Calculated properties

r²SCAN run on stannite copper cadmium tin selenide finished: crystal density = 5.70 g/cm^3, signed distance to the hull of all other phases (positive above) = 7 meV/atom, atomization energy per atom = 3.23 eV atom⁻¹, density of states at the Fermi level = 0.00 per eV per atom; vs measured: density 5.76 g/cm³ (tetragonal)
r²SCAN run on ThMn4Al8 (I4/mmm, No. 139), (001) slab finished: workfunction = 3.60 eV
r²SCAN run on Ta6CN2 (P-31m, No. 162), (11-21) slab finished: E_surf = 2.72 J m-2
r²SCAN run on Ba2GaGeP (P2_1/m, No. 11) finished: bulk modulus K = 28 GPa
r²SCAN+U+rVV10 run on FeVSbO6 (P42nm) finished: net spin moment = 0.00 μB/atom
band alignment (HSE06, as a correction to r²SCAN+rVV10) run on niobium dioxyfluoride (Cc, No. 9), (010) slab (remark: a learned potential puts a cut that couldn't be used 0.06 J/m² lower) finished: HSE06 limiting barrier height for carriers from InP = -1.26 eV, HSE06 valence band offset (hole barrier) from InP at the most stable surface = 3.88 eV, HSE06 CBO vs. InP at the lowest-energy facet = -1.26 eV
r²SCAN run on Hf4GaN2 (Cmcm, No. 63), dilute limit of B doping finished: heat of solution of boron on the nitrogen sublattice = -1.35 eV, heat of solution of boron on the nitrogen sublattice at the solubility limit = 0.11 eV, ΔV per B-for-N substitution = 6.0 Å³
r²SCAN run on IrGeAs (P2_1/c, No. 14) finished: net spin moment = 0.00 μB/atom
r²SCAN+rVV10 run on La4Mg3In (R-3m, No. 166) (remark: 76% if the elements aren't told apart) finished: largest {hkl} Wulff area fraction = 38 %
r²SCAN run on Cr5B3 (I4/mcm, No. 140), (310) slab, NM calculation finished: workfunction = 4.53 eV; vs measured: Cr5B3 (I4/mcm): work function 2.72 eV (thermionic emission)
r²SCAN run on La3Zn4Ga4 (Immm) finished: shear modulus = 43 GPa, E-modulus = 108 GPa
r²SCAN run on Sc5PS4 (Immm, No. 71) finished: Wulff shape elongation = 1.01, Wulff shape flatness = 1, largest {hkl} Wulff area fraction = 67 %, Wulff-averaged surface energy = 0.69 J m-2, E_form (5 nm NP) = -1.941 eV atom⁻¹, particle sphericity from the Wulff construction = 0.81
r²SCAN run on SrSi4O9 (P321, No. 150) finished: formation enthalpy = -3.06 eV atom⁻¹
HSE06 run on Mg2Mn3O8 (P6_3mc, No. 186) finished: calculated band-gap energy = 3.25 eV
r²SCAN run on Mn5Ga (C2/m), (30-1) surface finished: workfunction = 3.66 eV
r²SCAN run on La2Sn2SiO9 (C2/m, No. 12) finished: calculated band-gap energy = 4.08 eV